Q: What does transition-state theory on CCSD(T)//PBE0-D3(BJ) give for the gas-phase reaction Ir(allyl)(C2H4)2 + NH3 → Ir(NH2)(C2H4)2 + propene (remark: not checked against measurements; the barrier from the reactants' complex may be much higher)?
A: The log10 k_eff (s⁻¹) per molecule at 100 Pa co-reactant pressure and 200 °C is -11.9, the log10 k_eff (s⁻¹) per molecule at 100 Pa co-reactant pressure and 300 °C is -9.5 and the log10 k_eff (s⁻¹) per molecule at 100 Pa co-reactant pressure and 400 °C is -7.8.

Q: What does transition-state theory on PBE0-D3(BJ) give for the gas-phase reaction W(OiPr)6 + NH3 → W(NH2)(OiPr)5 + iPrOH (remark: not checked against measurements; the barrier from the reactants' complex may be much higher)?
A: The log10 k_eff (s⁻¹) per molecule at 100 Pa co-reactant pressure and 200 °C is -11.2, the log10 k_eff (s⁻¹) per molecule at 100 Pa co-reactant pressure and 300 °C is -8.8 and the log10 k_eff (s⁻¹) per molecule at 100 Pa co-reactant pressure and 400 °C is -7.2.

Q: What does transition-state theory on ωB97M-V//PBE0-D3(BJ) give for the gas-phase reaction GeF4 + H2O → GeF3(OH) + HF (remark: not checked against measurements; the barrier from the reactants' complex may be much higher)?
A: The log10 k_eff (s⁻¹) per molecule at 100 Pa co-reactant pressure and 200 °C is -2.4, the log10 k_eff (s⁻¹) per molecule at 100 Pa co-reactant pressure and 300 °C is -1.5 and the log10 k_eff (s⁻¹) per molecule at 100 Pa co-reactant pressure and 400 °C is -0.8.

Q: What does transition-state theory on PBE0-D3(BJ) give for the gas-phase reaction Mo(OtBu)6 + H2O → Mo(OH)(OtBu)5 + tBuOH (remark: not checked against measurements; the barrier from the reactants' complex may be much higher)?
A: The log10 k_eff (s⁻¹) per molecule at 100 Pa co-reactant pressure and 200 °C is -18.2, the log10 k_eff (s⁻¹) per molecule at 100 Pa co-reactant pressure and 300 °C is -14.8 and the log10 k_eff (s⁻¹) per molecule at 100 Pa co-reactant pressure and 400 °C is -12.4.